Calculations on the Si-Si bond scission of the silicon model cluster SiH<sub>3</sub>-SiH<sub>3</sub> by F⁻ in water (6 added explicit waters, c(etchant) = 1 mol/L, along the associative path) with DLPNO-CCSD(T)/CBS//B3LYP-D4 plus ωB97M-V/SMD solvation (remark: this method missed its lab check; rough, as its top isn't a saddle) yield a Gibbs energy barrier at 25 °C (largest rise from the reactants or any minimum reached first) of 86.5 kJ/mol and a log10 of the Eyring rate per bond in s⁻¹ (25 °C, 1 mol/L of etchant) of -2.4.
Calculations on the elementary step AlHCl2* + * → AlCl2* + H* on Co(0001) with harmonic transition-state theory on r²SCAN+rVV10//rev-vdW-DF2 (remark: the same calculation in rev-vdW-DF2 missed its lab check on barriers; no saddle, as the path falls straight to the products) yield a log10 of the backward rate constant in s⁻¹ (300 °C, per site at unit coverages) of 7.6 and a log10 of the reaction probability per collision from the gas (300 °C) of 0.0.
With LAK on r²SCAN geometries, we obtain for zirconium-doped cubic-phase SrTiO<sub>3</sub> (Pm-3m) (Zr on 3.7% of Ti sites, 6.2×10²⁰ Zr atoms per cm³) (neutral dopants on a regular lattice, r2SCAN cell of the dopant-free crystal, SOC off) (remark: not checked against measurements; forms that distort the whole host were lower) a number of free carriers per dopant in the host's bands of 0.00.
With rev-vdW-DF2, we obtain for HCOOH coadsorbed with EtCp on Ru(10-15) (EtCp preadsorbed at 1.8 nm⁻²) (periodic surface cell of 1.69 square nanometres) (remark: this method missed its lab check on clean surfaces; an adsorbed state may be short-lived; the clean surface's cell may differ in width) a change in adsorption energy from the clean surface (positive if weaker) of -0.01 eV.
With r²SCAN+rVV10 on rescaled r²SCAN geometries, we obtain for interstitial Cl in RuO2 [P42/mnm] (Cl takes a site of O and pushes that atom out, under 1 bar of Cl2, if no compound forms) (remark: not checked against measurements; run without spin, though r2SCAN would give the crystal moments) a log10 of the solubility in Cl atoms per host atom (100 °C) of -72.9, a log10 of the solubility in Cl atoms per host atom (400 °C) of -42.5 and a log10 of the solubility in Cl atoms per host atom (800 °C) of -28.4.
Calculations on a Zr atom (bonded to 4 O, and to O of the surface) of intact adsorbed Zr(OiPr)4 on hydroxylated α-cristobalite SiO<sub>2</sub>(101) (single silanols, 4.9 OH/nm²) (0.61 nm⁻² coverage) with HSE06 ΔSCF on r²SCAN+rVV10 geometries (remark: not checked against measurements; at best metastable, as a reacted form is lower; less sure for a transition metal in a compound) yield a core-level Zr 3d5/2 binding-energy shift (relative to Zr bonded to 4 O in gaseous Zr(OiPr)4) of 0.00 eV.
With RPBE//r²SCAN+rVV10, we obtain for the reaction H2 → H* + H* (dissociative adsorption) on bare wurtzite ZnO(10-10) (1.34 nm² cell) (remark: r2SCAN+rVV10 missed its lab check on barriers; a product with both H on O may be much lower) a reverse barrier of 0.44 eV.
Calculations on the recoil ejection of H from the surface of H-terminated Si(110) (one H per surface Si) after addition of 4.8 HF per nm² (H knocked outward at 0° to the surface normal, starting 0.05 Å below the highest atom, 1 H-Si bond to the substrate, 1.25 nm² supercell at 0 K) with r²SCAN molecular dynamics (remark: this method missed its lab check on differences between elements' cohesive energies; from the kinematics of one elastic head-on hit from behind, so not a sputtering threshold) yield a minimum He ion energy to give the threshold recoil of 6.57 eV, a minimum Ne ion energy to give the threshold recoil of 23.3 eV, a minimum Ar ion energy to give the threshold recoil of 44.0 eV, a minimum Kr ion energy to give the threshold recoil of 89.9 eV, a minimum Xe ion energy to give the threshold recoil of 140 eV and a minimum electron energy to give the threshold recoil of 1.94 keV.
Calculations on a single Mo adatom at an A step (with a square microfacet) of Au(111) with transition-state theory on r²SCAN+rVV10 (remark: this method missed its lab check on barriers; the adatom is metastable, as it's lower once it enters or rearranges the surface; only a scale, as the barrier is under 3 kT) yield a rate per path of hopping on the terrace (25 °C) of 7.2e+10 s⁻¹, a rate per path of hopping on the terrace (100 °C) of 1.3e+11 s⁻¹, a rate per path of hopping on the terrace (250 °C) of 2.5e+11 s⁻¹ and a rate per path of hopping on the terrace (400 °C) of 3.7e+11 s⁻¹.
Calculations on a free-standing (010) slab of polar orthorhombic (Pca21) Hf<sub>0.5</sub>Zr<sub>0.5</sub>O<sub>2</sub> with 6 cation layers (spontaneous polarization along c, Hf/Zr/Hf/Zr plane sequence, top and bottom surfaces each with 4 H<sub>2</sub>O added per 27 Å²) with HSE06 on r²SCAN+rVV10 geometries (remark: not checked against measurements; the bare film is only metastable; some molecules are loosely bound and turn easily; sensitive to the arrangement of H) yield a change in ionisation energy from the bare film (from the bulk band edge, mean of both faces) of 0.19 eV.
With HSE06 on r²SCAN geometries, we obtain for an O atom (bonded to 2 In and 2 Zn at 1.96 to 2.47 Å) in In-Zn-O in the amorphous phase (In:Zn at. ratio 1:3) (defect-free quenched configuration #7) (remark: such values missed their lab check; a learned potential made the glass; the sign means little, as η is near 1) a quadrupole coupling C_Q of ¹⁷O of -1.76 MHz.
With r2SCAN, we obtain for N on O's site next to N on O's site in θ-Al2O3 [C2/m] (in its lowest form at each charge) (remark: the pair may not be bound; not checked against measurements) a lowest principal value of the elastic dipole (positive if it expands the crystal) (charge -2, Fermi level at the valence band top) of 7.7 eV, a middle principal value of the elastic dipole (positive if it expands the crystal) (charge -2, Fermi level at the valence band top) of 10.2 eV and a highest principal value of the elastic dipole (positive if it expands the crystal) (charge -2, Fermi level at the valence band top) of 11.4 eV.